Computed values

Crystal, Space group, System, Functional, avg. NN distance rNN [Å], Average Ca-site bond length (first coordination sphere) [Å]
Ca3Mg2Cu2As4, P-3m1, on the lattice of Sr3Mg2Cu2As4, HSE, 2.746, 3.241